DFT results

r2SCAN meta-GGA predicts that SrCa2Si3O9 in P-1, triclinic has a hole mass (along [110]) of 1.1 m_e and a hole mass (at 14° from [1−1−1]) of 45 m_e.
r2SCAN+rVV10 gives K2CuNbSe4 in Fddd a bulk over shear modulus of 2.27, a longitudinal sound speed of 3.02 km/s, a transverse sound speed of 1.59 km/s, a mean sound speed of 1.78 km/s, a Debye temperature of 174 K and a minimum lattice thermal conductivity of 0.37 W/(m K).
HSE06 hybrid DFT predicts that VAs2O7 in P21 has a sizes of the largest moments within atomic spheres (V) of 0.80 μB.
r2SCAN meta-GGA predicts that Mg3PtH6 in Cmc21, orthorhombic has an energy above hull of 119 meV/atom, a cohesive energy of 2.74 eV/atom, a density of 4.73 g/cm³ and a formation energy with spin-orbit coupling of -0.249 eV/atom.
r2SCAN meta-GGA gives LaZn3Ge in Cmcm, orthorhombic a field gradient Vzz (La) of 5.64 ×10²¹ V/m², a field gradient's asymmetry (La) of 0.04, a quadrupole coupling size (La) of 28.1 MHz, a highest NQR line (La) of 6.02 MHz, a field gradient Vzz (Ge) of -2.02 ×10²¹ V/m² and a field gradient's asymmetry (Ge) of 0.97.
r2SCAN meta-GGA gives Zr6PtSb2 in P-62m, hexagonal a unscreened plasma energy of free electrons of 3.22 eV, a least unscreened plasma energy over polarisations of 1.82 eV, a lowest plasmon of 17.14 eV, a sunlight absorbed by an opaque piece of 44 %, a daylight through a 10 nm film of 23 % and a width of hyperbolic range of 0.00 eV.
r2SCAN+rVV10 gives Rb2PuZrSe4 in P2/m, monoclinic an electrons per atom (filled shells, Se 4p) of 4.8 and a band centre from the Fermi level (filled shells, Se 4p) of -3.67 eV.
r2SCAN+rVV10 gives La4YAs5 in I4/m an elastic constant (C11) of 157 GPa, an elastic constant (C12) of 39.0 GPa, an elastic constant (C13) of 25.0 GPa, an elastic constant (C33) of 170 GPa, an elastic constant (C44) of 33.7 GPa and an elastic constant (C66) of 47.8 GPa.